Calculated properties

* wurtzite GaN [P63mc], P on N's site next to a vacancy of N, charge 0, spin 1/2, about Cs symmetry, nucleus: Ga with 4 N at 1.93 to 1.94 Å, 6.19 Å from the atom with the most spin: PBEsol on HSE06 geometries (remark: the isotropic part lacks core polarization) Fermi contact term for ⁶⁹Ga 67.1 MHz, dipolar hyperfine coupling T(⁶⁹Ga) (A∥ = A_iso + 2T) 4.99 MHz